| compound | system | method | remark | P.E. w.r.t. the resting slab and a non-interacting projectile [eV] |
|---|---|---|---|---|
| F-terminated Si(100)-(2×1) (one F per dimer atom) | one impact of a neutral 5 eV F atom, incident along the normal, on a line that passes 1.31 Å from Si 2.5 Å below the top and 0.63 Å from Si 3.9 Å below the top, slab at 0 K, at the moment of the greatest force on the projectile | PBEsol on r2SCAN geometries | not checked against measurements; one trajectory, not a mean | -0.87 |